Calculated properties

Formula	Space group	Case	Theory	Remark	Result
orthorhombic Hg3CdSTe3	No. 38	-	GGA-PBEsol	-	E_form -0.2 eV atom⁻¹
hexagonal SnAt2	No. 186	sheet, 2 layers thick	N12-SX	-	calculated min. direct gap 2.046 eV; m_h* (harmonic average over directions) 1.016 m_0
tetragonal Zr3Hf2N5	No. 139	-	HISS	-	calculated energy gap 0.0 eV
monoclinic Ir2O2F3	No. 15	-	HSE06 hybrid DFT	doubtful: it includes the strain energy of another functional's geometry	E_form -1.2 eV atom⁻¹
monoclinic BiSbS3	No. 12	-	N12-SX	-	calculated min. direct gap 1.776 eV
monoclinic CdSbO2Cl(110) slab	No. 11	film 6.6 angstroms in thickness	HSE06 hybrid DFT	-	calculated min. direct gap 3.690 eV
orthorhombic Ga3In2As4Sb	No. 44	-	HSE06 hybrid DFT	-	calculated energy gap 0.6 eV
double perovskite NaCs2SbCl6	-	neutral V_Cl, periodic cell with 40 atoms	HSE06 hybrid DFT	-	calculated maximum bandgap in the neighbourhood of the Fermi energy 1.775 eV; calculated HOMO-LUMO gap 1.775 eV; total magnetization of the cell 1 Bohr magnetons; largest local spin magnetic moment μ_spin 0.401 Bohr magnetons